First-principles data

At the DFT (PBEsol) level, the (110) surface of CrV in Imma (thickness t = 4.7 Å) shows a work function of 4.1 eV.
According to hybrid DFT (HSE06), Sc5TeSe5 in P-1 has a D(E) averaged from about 0.4 eV below to about 0.4 eV above EF of 0.373 states/eV per atom.
At the hybrid DFT (HSE06) level, Ni2Co5Mn3 in P4/mmm (remark: not the ground state; doubtful: it includes the strain energy of another functional's geometry) shows an E_f of 0.1 eV/atom.
At the DFT (r2SCAN) level, ordered Mg2.5Zn0.5In in C2/m shows an a of 6.256 angstrom, a unit-cell parameter b of 6.260 angstrom and a lattice parameter c of 9.261 angstrom.
At the SevenNet-0 (machine-learned potential) level, neutral antisite copper on the ruthenium sublattice in Cu2RuO5 in C2/m (32-atom host supercell, chemical potentials taken from the elemental phases) shows an energy of formation of 3.1 eV.
At the DFT (PBEsol) level, ordered NaCdAs0.25P0.75 in P-43m shows a mean atomic volume of 22 Å3/atom.
According to v2-sregTM, the (010) surface of ZrTiMo2C4 in C2/m (4.6 Å film) has a D(E) averaged from about 0.2 eV below to about 0.2 eV above EF of 0.420 states/eV per atom.
At the optPBE-vdW level, the (11-20) surface of ordered CdS0.6Te0.4 in R3m (thickness t = 8.6 Å) shows a calculated min. direct gap of 1.331 eV.
According to hybrid DFT (HSE06), PdRh in P-3m1 (remark: doubtful: it includes the strain energy of another functional's geometry) has an E_f of 0.1 eV/atom.
According to hybrid DFT (HSE06), a neutral Be interstitial in BeAgVO4 in I-4 (35-atom cell) (remark: doubtful) has a calculated largest gap near EF of 2.375 eV.
According to DFT (r2SCAN), Sn2Cu3PdCo2 in Fmmm has a D(E) averaged from about 0.4 eV below to about 0.4 eV above EF of 0.408 states/eV per atom, a spin polarisation near the Fermi level of -23.89 % and a largest atomic spin magnetic moment of 1.766 μ_B.
At the DFT (r2SCAN) level, Ru3Nb2Ca in P4/mmm shows an elastic tensor component C33 of 211.4 GPa, an elastic tensor component C44 of 58.30 GPa, a νH of 0.273, a polycrystalline longitudinal sound velocity of 5.321 km s⁻¹, a shear sound speed (polycrystalline) of 2.975 km s⁻¹ and a Debye temperature from elastic constants of 381.7 K.
According to rev-vdW-DF2, AgNbTaF12 in P1 has a mean atomic volume of 15 Å3/atom.
At the HLE16 level, Sr3BaSb2O in I4mm shows a calculated band gap Eg of 1.6 eV.
According to hybrid DFT (HSE06), Sb3Te2 in R-3m (remark: doubtful: it includes the strain energy of another functional's geometry) has an E_f of 0.0 eV/atom.
At the hybrid DFT (HSE06) level, a neutral interstitial oxygen atom in Cu3Ag4 in I4mm (35-atom cell, Ag-rich growth conditions) (remark: doubtful: it includes the strain energy of another functional's geometry) shows an energy of formation of 0.1 eV.
At the DFT (r2SCAN) level, NbFe4B2 in Cmmm shows a D(E) averaged from about 0.2 eV below to about 0.2 eV above EF of 0.806 states/eV per atom.
According to hybrid DFT (HSE06), the (100) surface of TiTaW4 in Cmmm (8.9 Å film) has a work function of 4.8 eV.
At the DFT (r2SCAN) level, the (110) surface of Y3ZnGa2 in P4/mmm (5.0 Å film) (remark: doubtful) shows a D(E) averaged from about 0.2 eV below to about 0.2 eV above EF of 0.950 states/eV per atom.
At the SevenNet-0 (machine-learned potential) level, the (110) surface of Ga4Rh5Fe in P4/mmm (thickness t = 4.2 Å) shows a surface energy of 1.4 J/m².
According to DFT (PBEsol), the (110) surface of Si2CGe in Fmm2 (thickness t = 4.9 Å) has an ionisation energy of 4.9 eV.
According to LDA (VWN), SbTeCl in P3m1 has a hole effective mass mh* harmonically averaged over directions of 0.858 m₀.
According to DFT (PBEsol), a (010)-oriented slab of PtCa2P (around 9 Å in thickness, indices relative to the ordered structure's axes) has a work function of 2.9 eV.
According to hybrid DFT (HSE06), Ag3Fr3Sb2 in R-3m has an arithmetic mean of the Voigt and Reuss shear moduli of 5.28 GPa, an E_Hill of 14.20 GPa, an elastic tensor component C11 of 23.35 GPa, an elastic tensor component C12 of 8.66 GPa, an elastic tensor component C13 of 11.14 GPa and an elastic tensor component C33 of 29.72 GPa.
According to HSEsol, the (10-10) surface of SnNi2Zr in P6_3/mmc (thickness t = 7.3 Å) has a work function of 3.8 eV.
At the hybrid DFT (HSE06) level, the (100) surface of AgYCaS3 in P2_1/m (thickness t = 14.6 Å) shows a calculated min. direct gap of 1.843 eV.
According to DFT (r2SCAN), In2AlSb3 in Imm2 (remark: doubtful: it includes the strain energy of another functional's geometry) has an E_f of 0.0 eV/atom.
At the DFT (PBEsol) level, strontium at the calcium position in a sheet of CaHI (x_Sr = 12.5%) shows an ionisation energy of 6.5 eV.
At the DFT (PBEsol) level, a neutral B interstitial in MgAgSn in I4/mmm (30-atom cell, from the pure elements) shows an energy of formation of 2.4 eV.
According to DFT (LDA), the (001) surface of GaTi2 in Cmcm (thickness t = 11.3 Å) has a work function of 4.5 eV.
At the N12 level, the (001) surface of ZnCaP in C2/m (thickness t = 12.5 Å) shows a calculated min. direct gap of 0.925 eV.
At the DFT (PBEsol) level, neutral antisite silver on the gallium sublattice in GaAgMg2Ba in I4mm (supercell of 25 atoms) shows a D(E) averaged from about 0.4 eV below to about 0.4 eV above EF of 0.669 states/eV per atom.